DFT results

- Mo2SSe2Te [P21/m, no. 11], free-standing 2D crystal, 1 layer: GGA-PBE (remark: doubtful) E_vac − E_CBM 3.72 eV
- BN, free-standing 2D crystal: DFT-LDA E_vac − E_CBM 1.53 eV